Simulation summary

According to r2SCAN, the (001) surface of tantalum nickel silicide Ta$_2$NiSi$_2$ in C2/m, no. 12 (no spin) has a surface energy σ of 2.4 J/m2.
At the r2SCAN level, the (201) surface of calcium gallium oxide CaGa$_4$O$_7$ in C2/c, no. 15 shows a surface energy σ of 1.2 J/m2.
According to r²SCAN+rVV10, the (101) surface of samarium bismuth oxide Sm$_2$BiO$_2$ in I4/mmm, no. 139 has a surface energy σ of 1.0 J/m2.
At the r²SCAN+rVV10 level, the (101) surface of beryllium zinc tin arsenide BeZnSn$_2$As$_4$ in I$\bar{4}$, no. 82 (remark: may be polar) shows a surface energy σ of 1.0 J/m2.
At the r2SCAN level, the (001) surface of GdSeI in Pmmn, no. 59 shows a surface energy σ of 0.0 J/m2.
According to r2SCAN, the (22$\bar{1}$) surface of Ti$_7$Mg$_{16}$SiO$_{32}$ in C2, no. 5 has a surface energy σ of 1.2 J/m2.
According to r2SCAN, the (101) surface of sodium uranium molybdenum oxide Na$_4$UMo$_4$O$_{16}$ in I4$_1$/a, no. 88 has a surface energy σ of 0.4 J/m2.
According to r²SCAN+rVV10, the (130) surface of Ca4ZnO5 in I4 has a surface energy σ of 0.9 J/m2.